Simulation summary

According to HSE06, PtAgBi2O6 (space group R3) has a density of electronic states g(E) within roughly 0.4 eV on either side of the Fermi level of 0.235 states/eV per atom. According to HSE06, ScBiS3 (space group P21/m) has a theoretical widest DOS gap near the Fermi level E_F of 1.957 eV and a theoretical ε(lowest unoccupied) − ε(highest occupied) of 1.957 eV. At the HSE06 level, Ca1 Pb4 Se1 Te4 (space group I4/m) shows a density of 7.296 g cm⁻³, an average nearest-neighbour interatomic distance of 3.128 Å, a unit-cell edge length a of 10.15 Å, a lattice constant c of 6.443 Å, an average bond length from Te to its 6 closest atoms of 3.235 Å and an average bond length from Se to its 6 closest atoms of 3.135 Å. According to N12, a neutral Bi-on-Ni antisite defect (Bi_Ni) in Bi1 In2 Ni3 (space group P-6m2) (36-atom host supercell) has a density of electronic states g(E) within roughly 0.4 eV on either side of the Fermi level of 0.516 states/eV per atom. At the r²SCAN level, a Sn substitutional on Sb (Sn_Sb) (5-fold site) in Bi1 Rh4 Sb3 Sr2 (space group C222) (site fraction 1/9) shows a density of electronic states g(E) within roughly 0.4 eV on either side of the Fermi level of 0.636 states/eV per atom. According to AM05, the (110) surface of Cs2AgFeCl6 (space group Fm-3m) (7.1 Å film) (remark: not the ground state) has a largest atomic spin magnetic moment of 3.855 μB. At the BEEF-vdW level, BaSr2Ag3O6 (space group C2/m) shows a ΔE_f of -1.55 eV/atom. According to GGA-PBEsol, Al8 La1 Mn4 (space group C2/m) (remark: not the ground state) has a density of electronic states g(E) within roughly 0.4 eV on either side of the Fermi level of 0.743 states/eV per atom, a near-E_F spin polarization of -10.61 % and a largest atomic spin magnetic moment of 2.169 μB.